DFT results

The (110) surface of K2HgTe2 (space group C2/m) (14.6 Å film) was studied in MS-PBEl (remark: doubtful: it includes the strain energy of another functional's geometry), where its surface energy equals 0.2 J m⁻².
Within r2SCAN, the (100) surface of B3N2P (space group I-4m2) (4.2 Å film) is found to have a workfunction of 5.2 eV.
Within r²SCAN+rVV10, an ordered W0.8Mo0.2Si2(001) slab (space group C2/m, no. 12) (14.8 Å thick) (remark: doubtful: it includes the strain energy of another functional's geometry) is found to have a surface energy of 2.6 J m⁻².
ordered Si0.25Ge0.75C (space group Cm, no. 8) was studied in BEEF-vdW (remark: doubtful: it includes the strain energy of another functional's geometry), where its enthalpy of mixing ΔH_mix from the P63mc end members SiC and GeC equals 11.60 meV per atom.
Within HSE06, a substitutional Te impurity at the Se site (site 1 of 2) in a sheet of I2Se2Zr (site fraction 1/12) is found to have a unit-cell parameter a of 7.385 angstrom, a unit cell dimension b of 12.85 angstrom, a thickness excluding van der Waals radii of 4.587 angstrom, an average nearest-neighbor distance at the doped site of 2.494 angstrom and an areal strain based on area per atom of 0.440 %.
a CGa2La2Ru2(100) slab (space group C2/m, no. 12) (12.9 Å thick) was studied in r2SCAN, where its calculated VBM–CBM gap equals 0.0 eV.
Within r²SCAN+D4, neutral In on the Al site (site 2 of 3) in Al4AuBa2In3 (space group P-4m2, no. 115) (vs. pure elements, 30 atoms/cell) is found to have a formation enthalpy of -0.3 eV.
Within r2SCAN, an ordered HgSe0.2Te0.8(100) slab (space group I-4, no. 82) (10.2 Å thick) is found to have a nearest-neighbor distance averaged over all atoms of 2.660 angstrom, a film thickness t from the outermost nuclear positions of 9.697 angstrom and a minimum interatomic distance of 2.488 angstrom.